| crystal | symmetry | case | theory | result |
|---|---|---|---|---|
| IrTi2O6 | No. 136 | V_O⁰ | r2SCAN with the RPA's correction | oxygen vacancy energy E_vac with the random-phase approximation (RPA) correction 2.99 eV |
| CsAlAs4 | Pnma | - | DFT-HSE06 | calculated E_gap 0.82 eV |
| Si4O7 | C2/c | - | DFT-HSE06 | calculated E_gap 7.10 eV |
| ScHf5O12H | No. 14 | - | DFT-r2SCAN | compression modulus 188 GPa |